DFT results

CrIr3 (space group Pm-3m) by MACE-MPA-0 (machine-learned potential) -> mean atomic volume 14.0 Å3/atom
Ba2Pt2InPbGe4 (space group P4mm) by HSEsol -> mean atomic volume 23.1 Å3/atom